r2SCAN predicts that the (111) cuprite Cu₂O surface (top layer O, then 4 Cu) has an outward shift δz of outer O atoms with respect to mid-slab of -0.03 angstrom.

r2SCAN gives the (101̄1) Ba₃Gd₄O₉ surface in R32, #155 (top layer O, then BaO) an outward shift δz of outer O atoms with respect to mid-slab of -0.43 angstrom.